DFT results

r2SCAN+D4 gives triclinic (N2S3)(AsF6)2 (space group P1) a density of 2.71 g/cm³.
r²SCAN predicts that triclinic Na2AgI4 (space group P-1) has a volume of 34.6 Å³/atom.
r²SCAN gives orthorhombic LiTi2B5C (space group Amm2) an energy of formation of -0.70 eV/atom.
r²SCAN gives orthorhombic BaGe2 (space group Cmmm) an energy of formation of -0.57 eV/atom.
HSEsol gives tetragonal CsAuBrCl2 (space group I4/mmm) a calculated least direct gap of 1.72 eV, a density of 5.04 g/cm³ and an energy above competing phases of 12 meV/atom.
r²SCAN gives orthorhombic RhGaAl (space group C2221) a calculated band gap of 0.00 eV.
r²SCAN gives tetragonal YMn2Ru4Si2 (space group I4/mmm) an energy of formation of -0.52 eV/atom.
HSE gives TlAlF4 (space group Cmcm) a calculated least direct gap of 5.23 eV.
HSEsol predicts that cubic AlSb (space group F-43m) has a net moment of 0.00 μB/atom.
r2SCAN+rVV10 predicts that rhombohedral LaPI6 (space group R3) (without spin polarization) has an energy of formation of -0.83 eV/atom.
r2SCAN+rVV10 predicts that Ba2Sr3O5 (space group I4/mmm) has a volume of 18.7 Å³/atom.
r²SCAN gives tetragonal RbHgF4 (space group I41/a) a calculated least direct gap of 1.02 eV.
GGA-PBE gives tetragonal ErV2Ga4 (space group I4/mmm) (remark: 4f moments left out) a net moment of 0.00 μB/atom.
r2SCAN+rVV10 predicts that Mn2Ga2S5 (space group P-3m1) has a density of 3.83 g/cm³, an energy above competing phases of 14 meV/atom and a cohesive energy of 4.10 eV/atom. In experiments on it, the density is 3.73 g/cm³ (trigonal).
r²SCAN predicts that rhombohedral Cr2Be3Ga (space group R-3m) (without spin polarization) has a volume of 9.8 Å³/atom.
r²SCAN gives hexagonal RbBeNbO4 (space group P63) an energy of formation of -2.74 eV/atom.